bismuth selenide (Bi$_{8}$Se$_{3}$) in R$\bar{3}$m, No. 166 by r2SCAN+D4 → width of the photon-energy range with indefinite permittivity 0.00 eV, CIELAB chroma C*$_{ab}$ 6, lightness in CIE L*a*b* colour space 81, a* (+ red, − green) 0.00, b* component in CIE L*a*b* color space -6, flat-surface absorptance averaged over the solar spectrum 44 %
ZrTiZn2 in P4/mmm by r²SCAN → width of the photon-energy range with indefinite permittivity 0.00 eV, CIELAB chroma C*$_{ab}$ 3, lightness in CIE L*a*b* colour space 78, a* (+ red, − green) 3, b* component in CIE L*a*b* color space 2, lowest of the three principal plasma energies 1.71 eV
TiWTc$_{2}$ intermetallic in Fm$\bar{3}$m, No. 225 by r²SCAN → width of the photon-energy range with indefinite permittivity 0.00 eV, CIELAB chroma C*$_{ab}$ 3, lightness in CIE L*a*b* colour space 81.3, a* (+ red, − green) 3, b* component in CIE L*a*b* color space 1, lowest of the three principal plasma energies 4.21 eV
hafnium tantalum carbide (HfTa$_{3}$C$_{4}$) in Pm$\bar{3}$m, No. 221 by r²SCAN → width of the photon-energy range with indefinite permittivity 0.00 eV, CIELAB chroma C*$_{ab}$ 25, lightness in CIE L*a*b* colour space 71, a* (+ red, − green) 13, b* component in CIE L*a*b* color space 21.6, lowest of the three principal plasma energies 7.43 eV
platinum manganese silicide (Pt$_{2}$MnSi) in Pmmm, No. 47 by r²SCAN → width of the photon-energy range with indefinite permittivity 0.00 eV, CIELAB chroma C*$_{ab}$ 4, lightness in CIE L*a*b* colour space 77, a* (+ red, − green) 3, b* component in CIE L*a*b* color space 2, lowest of the three principal plasma energies 3.34 eV
zirconium cadmium oxide (Zr$_{3}$CdO) in Cmcm, No. 63 by r²SCAN → width of the photon-energy range with indefinite permittivity 0.00 eV, CIELAB chroma C*$_{ab}$ 5, lightness in CIE L*a*b* colour space 79, a* (+ red, − green) -2, b* component in CIE L*a*b* color space 4, lowest of the three principal plasma energies 1.99 eV
niobium selenide (NbSe$_{5}$) in Cmcm, No. 63 by r²SCAN → width of the photon-energy range with indefinite permittivity 0.06 eV, CIELAB chroma C*$_{ab}$ 8, lightness in CIE L*a*b* colour space 67, a* (+ red, − green) 1, b* component in CIE L*a*b* color space 8, lowest of the three principal plasma energies 0.78 eV
U$_{2}$BiON in I$\bar{4}$m2, No. 119 by r²SCAN → width of the photon-energy range with indefinite permittivity 0.00 eV, CIELAB chroma C*$_{ab}$ 1, lightness in CIE L*a*b* colour space 68.9, a* (+ red, − green) 1, b* component in CIE L*a*b* color space 0.0, lowest of the three principal plasma energies 0.58 eV
Ba$_{5}$In$_{4}$Bi$_{5}$ intermetallic in P4nc, No. 104 by r2SCAN+rVV10 → width of the photon-energy range with indefinite permittivity 0.00 eV, CIELAB chroma C*$_{ab}$ 2, lightness in CIE L*a*b* colour space 74, a* (+ red, − green) 1, b* component in CIE L*a*b* color space -2, lowest of the three principal plasma energies 1.09 eV
delta-InNi by r²SCAN → width of the photon-energy range with indefinite permittivity 0.00 eV, CIELAB chroma C*$_{ab}$ 16, lightness in CIE L*a*b* colour space 73.7, a* (+ red, − green) -7, b* component in CIE L*a*b* color space 15, lowest of the three principal plasma energies 6.97 eV
calcium bismuth nitride (Ca$_{9}$Bi$_{3}$N$_{2}$) in P$\bar{3}$m1, No. 164 by r²SCAN → width of the photon-energy range with indefinite permittivity 0.00 eV, CIELAB chroma C*$_{ab}$ 19, lightness in CIE L*a*b* colour space 56, a* (+ red, − green) -1, b* component in CIE L*a*b* color space -19, lowest of the three principal plasma energies 1.90 eV
Ca$_{4}$Cd$_{3}$Pb intermetallic in I4/mmm, No. 139 by r²SCAN → width of the photon-energy range with indefinite permittivity 0.00 eV, CIELAB chroma C*$_{ab}$ 4, lightness in CIE L*a*b* colour space 79, a* (+ red, − green) 4, b* component in CIE L*a*b* color space -1, lowest of the three principal plasma energies 3.74 eV
CaCu$_{4}$In intermetallic in F$\bar{4}$3m, No. 216 by r²SCAN → width of the photon-energy range with indefinite permittivity 0.00 eV, CIELAB chroma C*$_{ab}$ 2, lightness in CIE L*a*b* colour space 84, a* (+ red, − green) 0.00, b* component in CIE L*a*b* color space 2, lowest of the three principal plasma energies 5.07 eV
L12 Fe$_{3}$Ge by r²SCAN → width of the photon-energy range with indefinite permittivity 0.00 eV, CIELAB chroma C*$_{ab}$ 8, lightness in CIE L*a*b* colour space 82, a* (+ red, − green) -1, b* component in CIE L*a*b* color space 8, lowest of the three principal plasma energies 5.41 eV
Bi4InTe7 in P-3m1 by r2SCAN+rVV10 → width of the photon-energy range with indefinite permittivity 0.00 eV, CIELAB chroma C*$_{ab}$ 7, lightness in CIE L*a*b* colour space 84, a* (+ red, − green) -2, b* component in CIE L*a*b* color space -6, lowest of the three principal plasma energies 0.77 eV
yttrium hafnium nitride (Y$_{3}$Hf$_{2}$N$_{4}$) in P$\bar{3}$m1, No. 164 by r²SCAN → width of the photon-energy range with indefinite permittivity 0.00 eV, CIELAB chroma C*$_{ab}$ 31, lightness in CIE L*a*b* colour space 83, a* (+ red, − green) -4, b* component in CIE L*a*b* color space 30, lowest of the three principal plasma energies 2.34 eV